Computed values

cesium cadmium chloride (CsCd2Cl5) (Cmcm) | r2SCAN+rVV10 | energy above the convex hull: 44 meV atom⁻¹ | cohesion energy: 2.91 eV/atom | ρ_calc: 4.03 g cm⁻³